Crystal, Space group, Method, Result
trigonal Y-Cu-Au compound Y3Cu2Au, P-3m1, r²SCAN, number of electrons in occupied 4d states per Y atom 2.2; band center ε_4d − EF of occupied Y states -2.14 eV; number of electrons in occupied 3d states per Cu atom 9.7; band center ε_3d − EF of occupied Cu states -3.07 eV; number of electrons in occupied 5d states per Au atom 9.5; band center ε_5d − EF of occupied Au states -5.25 eV
tetragonal Rh-V-In compound Rh2VIn, I4/mmm, r²SCAN, number of electrons in occupied 5p states per In atom 2.3; band center ε_5p − EF of occupied In states -3.62 eV
tetragonal V-Fe compound V3Fe, P4/mmm, r²SCAN, number of electrons in occupied 3d states per V atom 4.0; band center ε_3d − EF of occupied V states -1.59 eV; number of electrons in occupied 3d states per Fe atom 6.8; band center ε_3d − EF of occupied Fe states -2.40 eV
monoclinic CrTi2Se6 (chromium titanium selenide), C2/m, r²SCAN+rVV10, number of electrons in occupied 3d states per Cr atom 4.8; band center ε_3d − EF of occupied Cr states -2.03 eV; number of electrons in occupied 3d states per Ti atom 2.7; band center ε_3d − EF of occupied Ti states -2.58 eV; number of electrons in occupied 4p states per Se atom 4.4; band center ε_4p − EF of occupied Se states -2.59 eV
Ba2BN2Cl, I4132, r²SCAN, number of electrons in occupied 3p states per Cl atom 5.8; normalized first moment of the occupied Cl 3p projected density of states about the VBM -2.99 eV
Sc4MgCu2Au, R-3m, r²SCAN, number of electrons in occupied 3d states per Sc atom 2.0; band center ε_3d − EF of occupied Sc states -1.65 eV; number of electrons in occupied 3d states per Cu atom 9.7; band center ε_3d − EF of occupied Cu states -3.11 eV; number of electrons in occupied 5d states per Au atom 9.5; band center ε_5d − EF of occupied Au states -5.53 eV
LaMg2In, F-43m, r²SCAN, number of electrons in occupied 5p states per In atom 2.8; band center ε_5p − EF of occupied In states -2.23 eV
triclinic C15H10BF2N3O2, P-1, r²SCAN+rVV10, number of electrons in occupied 2p states per O atom 4.4; normalized first moment of the occupied O 2p projected density of states about the VBM -3.88 eV; number of electrons in occupied 2p states per N atom 3.0; normalized first moment of the occupied N 2p projected density of states about the VBM -6.16 eV; number of electrons in occupied 2p states per F atom 5.5; normalized first moment of the occupied F 2p projected density of states about the VBM -4.70 eV